Computed values

At the rVV10 level, Ge4S2TeSe (Pm, No. 6) (2 + 2 superlattice) shows a mean distance from Te to its 3 nearest neighbours of 2.799 Å and a mean distance from Se to its 3 nearest neighbours of 2.633 Å.
According to rev-vdW-DF2, SnGe3S2Te2 (Pm, No. 6) has a mean distance from Te to its 3 nearest neighbours of 2.844 Å.
At the r2SCAN+D3(BJ) level, HfSTe (C2/m, No. 12) shows a mean distance from Te to its 3 nearest neighbours of 2.868 Å.
According to DFT (LDA), Li2TeO3 (Cc, No. 9) has a mean distance from Te to its 3 nearest neighbours of 1.904 Å.
According to rev-vdW-DF2, SnGeTeSe (Pm, No. 6) has a mean distance from Te to its 3 nearest neighbours of 2.904 Å.